Task: estimate the PBEsol on HSE06 geometries result for a Mg–H defect pair (Mg_{B}–H_{i}) in h-boron nitride in P63/mmc (q=+1, S=1/2, approx. C1, expt. lattice).
Answer: net spin magnetization summed over all B sites 0.05 electrons, net spin magnetization summed over all H sites 0.01 electrons, net spin magnetization summed over all Mg sites 0.00 electrons and net spin magnetization summed over all N sites 0.94 electrons

Q: What does HSE06 give for a Sb-for-N substitution (Sb_{N}) in wurtzite aluminum nitride in P63mc (charge +3, spin 3/2, about C3v symmetry, nucleus: Sb with 4 Al at 2.54 to 2.55 Å, part of the defect and with the most spin) (remark: the ground state is unsure; the isotropic part lacks core polarization)?
A: The smallest-magnitude principal value of the ¹²¹Sb hyperfine tensor is 17.9 MHz, the intermediate-magnitude principal value of the ¹²¹Sb hyperfine tensor is 44.0 MHz and the ¹²¹Sb A-tensor eigenvalue with the largest absolute value is 44.0 MHz.

Task: estimate the DD-r²SCAN result for a Cr-for-Hf substitution (Cr_{Hf}) in ordered Hf0.5Zr0.5O2 in Pc (overall spin moment 1 μB when the defect charge is +1, 2 μB when it is 0) (remark: such values missed their lab check).
Answer: reorganization energy in charge state +1, from the optimized geometry of charge state 0 1.12 eV, Huang-Rhys parameter for charge state +1, from the relaxed geometry of charge state 0 31, effective phonon energy ħΩ in charge state +1, along the +1/0 configuration coordinate 30 meV, reorganization energy in charge state 0, from the optimized geometry of charge state +1 1.34 eV, Huang-Rhys parameter for charge state 0, from the relaxed geometry of charge state +1 39 and effective phonon energy ħΩ in charge state 0, along the +1/0 configuration coordinate 29 meV

Task: estimate the r²SCAN+rVV10 result for the reaction SiH2(NEt2)2 → SiH2(NEt2)* + NEt2* (dissociative adsorption) on bare (-111) surface of monoclinic HfO2 (1.31 nm² supercell) (remark: not checked against measurements).
Answer: adsorption energy of the reactant before it reacts (negative values mean binding) -1.96 eV, reaction energy from separated reactants to product -1.83 eV and ΔE_rxn from the separated reactants to the product, at the most favourable site found -2.41 eV

Task: estimate the r²SCAN ΔSCF on r²SCAN+rVV10 geometries result for a V atom (in ClH2NOV; bonded to O, N and Cl, and to O of the surface) of the adsorbed product of the step O-VOCl2* + NH3 → O-VOCl(NH2)* + HCl (earlier: VOCl3 binds at O-H and loses Cl as HCl) on OH-terminated α-cristobalite SiO2(101) bearing 4.9 single Si–OH groups per square nanometer (θ = 0.61 nm⁻²) (remark: not checked against measurements; the product may have lower forms; less sure for a transition metal in a compound).
Answer: initial-state effect on the vanadium 2p3/2 binding-energy shift with respect to V bound to O and 3 Cl in gas-phase VOCl3 -0.47 eV

Q: What does HSE06 give for Hf_Si near the o-Hf0.5Zr0.5O2(100)/a-SiO2 interface (2.1 Å deep in the a-SiO2 layer measured from interface 2, bonded to 4 O) (remark: one site in one model; its depth differs with its charge; this method missed its lab check)?
A: The a_iso (17O, atom with the most spin, q = +3) is -50.2 MHz.

Task: estimate the PBEsol result for V_{Nb}-mediated Sn_{Nb} diffusion in bcc niobium metal (path: the lowest for long-range travel) (remark: this method makes the host too soft in shear; a rival form or path lies close; an unconfirmed saddle; this method missed its lab check).
Answer: biaxial strain sensitivity of the activation energy for migration, (110) plane, tension positive, signed minimum over orientations -78 meV/%, rate of change of the diffusion barrier with equibiaxial tensile strain in the (110) plane, highest value over orientations 51 meV/%, minimum strain derivative of the migration barrier over orientations, uniaxial stress along [100] (tensile strain positive) -29 meV/% and maximum strain derivative of the migration barrier over orientations, uniaxial stress along [100] (tensile strain positive) 12 meV/%

Task: estimate the RPBE on r²SCAN geometries result for vacancy-mediated La diffusion in hexagonal vanadium aluminum carbide (V2AlC) in P63/mmc (Al-site substitutional–vacancy pair, vacancy also on the Al site) (remark: the same calculation in r2SCAN missed its lab check; may not be converged with the cell's size; diffusion in real samples may be far faster).
Answer: activation energy of diffusion with equilibrium vacancies, referenced to bulk Al 2.67 eV

Task: estimate the ωB97X-D3(BJ) result for an intermediate of the gas-phase ligand exchange Nb((CH3)3CN)(N(CH3)2)3 + SiH2I2 → Nb((CH3)3CN)(N(CH3)2)2I + SiH2IN(CH3)2 (singlet, with both the old and the new bonds).
Answer: Si–N separation for the bond created by the reaction 1.94 angstrom and Mayer bond order (MBO) of the Si–N bond created during the reaction 0.65

Task: estimate the r²SCAN+rVV10 result for the band of the symmetric C-H stretch of CH3 bonded to Si (3 modes per cell) at the reacting site before the step SiMe3* → SiMe2* + Me* (earlier: SiMe3(NMe2) dissociates at its bond to NMe2) on uncovered (111) face of iridium (1.0 nm² surface cell) (remark: not checked against measurements).
Answer: IR intensity per cell from the dynamic dipole normal to the surface 7.4 km/mol

Task: estimate the HSE06 on r²SCAN geometries result for a Ga atom (bonded to 5 O; to 4 O without the defect; 3.13 Å from the defect) at an O vacancy (charge +2; the missing O was bonded to 2 Ga and 1 Zn; nearest metals Ga at 2.3 Å, Zn at 2.3 Å, Ga at 2.4 Å, Ga at 3.1 Å and Ga at 3.4 Å) in gallium zinc oxide (amorphous, 2 Ga per 1 Zn) (remark: such values missed their lab check; a learned potential made the glass).
Answer: C_Q (e²qQ/h) of ⁷¹Ga -16.1 MHz

Q: What does HSE06 give for N on S's site next to Re on Mo's site in 2H-MoS2 in P63/mmc (2H polytype, at the measured lattice, charge 0, Cs symmetry, local vibrational mode: the 3rd highest of 4)?
A: The harmonic frequency is 550 1/cm.

Task: estimate the LAK on r²SCAN geometries result for an In atom (bonded to 7 O; 3.17 Å from the defect) at interstitial H (charge -1; as H on metal; nearest metals In at 1.9 Å, In at 2.0 Å, Ga at 2.7 Å, In at 3.2 Å and In at 3.2 Å) in indium gallium oxide (amorphous, 3 In per 1 Ga) (remark: such values missed their lab check, which had only other elements; a learned potential made the glass; usually not the lowest form at this charge; includes a lasting rearrangement of the glass).
Answer: ¹¹⁵In C_Q 158 MHz

Task: estimate the PBE0-D3(BJ)//ωB97X-D3(BJ) result for the gas-phase dissociative ionization e⁻ + Co(C2Me2)(CO)2(NO) → Co(C2Me2)(CO)2⁺ + NO + 2 e⁻ (C2Me2: 2-butyne) (remark: not checked against measurements).
Answer: minimum energy thermochemically required for the reaction at 0 K 7.82 eV

Task: estimate the RPBE//rev-vdW-DF2 result for the reaction Al(MeCp)Cl* → AlCl* + (MeCp)* on Al-terminated D023-ZrAl3(110) (remark: this method puts whole depositions too far uphill).
Answer: reaction energy for separately adsorbed reactants and products 0.06 eV

Q: What does PBEsol on r²SCAN geometries give for vacancy-mediated Ir diffusion in cubic tantalum monocarbide (TaC) in Fm-3m (Ta-site substitutional–vacancy pair, vacancy also on the Ta site) (remark: not checked against measurements; activation energies built on it missed their lab check)?
A: The migration barrier in all three dimensions is 4.89 eV and the highest saddle-point energy for solute jumps, relative to the most stable solute–vacancy pair is 2.50 eV.

Task: estimate the r²SCAN+rVV10 result for tetragonal (P42/nmc) HfO2 with Tb on 12.5% of the cation sites and compensating vacancies on 3.12% of the O sites (stress-free, one quasi-random Hf28Tb4O62 cell) (remark: this method missed its lab check; the tetragonal cell is distorted, and is tetragonal only on average).
Answer: relative energy (polar Pca2_1 phase = 0) -13.0 meV per formula unit

Q: What does r²SCAN with HSE06 band edges give for a Pd-for-In substitution (Pd_{In}) in tetragonal ordered In0.5Al0.5P in P-4m2 (remark: less sure for a partly filled d or f shell)?
A: The (+/0) donor level above the valence band is 0.43 eV, the (+/0) donor level below the conduction band is 1.84 eV, the (0/-) acceptor level above the valence band is 0.98 eV, the (0/-) acceptor level below the conduction band is 1.29 eV, the (-/2-) double acceptor level above the valence band is 1.61 eV and the (-/2-) double acceptor level below the conduction band is 0.66 eV.

Task: estimate the r²SCAN+rVV10 on rev-vdW-DF2 geometries result for an ordered monolayer of the thiol C4H10S (R-SH → RS* + ½ H2, R = butyl) on bare (110)-oriented NiAl surface (coverage 4.33 molecules nm⁻², 1 per surface cell) (remark: not checked against measurements).
Answer: reaction energy per molecule relative to the uncoated surface and gas-phase molecules (negative = favorable) -1.50 eV and work function Φ of the uncoated substrate 4.90 eV

Task: estimate the ωB97M-V//ωB97X-D3(BJ) result for the gas-phase ion-pair formation e⁻ + Pt(OH)(hfac) → Pt(OH)⁺ + hfac⁻ + e⁻ (hfac: hexafluoroacetylacetonato) (remark: not checked against measurements).
Answer: minimum energy thermochemically required for the reaction at 0 K 8.60 eV

Task: estimate the HSE06-D3(BJ) on r²SCAN+rVV10 geometries result for a bilayer of BiTeBr (Te-Bi-Br from the bottom) in AbC AcB stacking (sites lettered from the bottom, anions in capitals) (remark: not checked against measurements).
Answer: out-of-plane potential difference (top minus bottom, in vacuum) -1709.5 mV

Q: What does r²SCAN + transition-state theory give for interstitial Cl in amorphous InGaZnO4 (mean over sites) (remark: a learned potential made the glass; not checked against measurements; a lower hop is often missed; one hop doesn't show how mobile it is)?
A: The log10 ν for the lowest-barrier Cl move to another site, ν in s⁻¹, q = -1, at 100 °C is -3.5, the log10 ν for the lowest-barrier Cl move to another site, ν in s⁻¹, q = -1, at 250 °C is 1.2 and the log10 ν for the lowest-barrier Cl move to another site, ν in s⁻¹, q = -1, at 400 °C is 3.7.

Q: What does PBEsol ΔSCF on r²SCAN+rVV10 geometries give for a C atom (bonded to 2 H, C and Si) of intact adsorbed Si(nPr)(OMe)3 on Ru(0001)-p(2×2)-O (θ = 1/4, hcp sites) (θ = 0.57 nm⁻²) (remark: its lab check passed, but had no case like this)?
A: The BE(C 1s) relative to the Fermi edge with single-line experimental calibration is 284.45 eV.

Q: What does LDA give for polar orthorhombic (Pca21) Hf0.5Zr0.5O2 ((101) film at 0% biaxial strain, one quasi-random Hf16Zr16O64 cell, uniform polarization reversal with oxygen crossing the cation planes, through Pbcm) (remark: not checked against measurements)?
A: The ferroelectric switching energy barrier is 154.7 meV per formula unit and the Psp (half the switching charge along c) is 66.8 μC/cm2.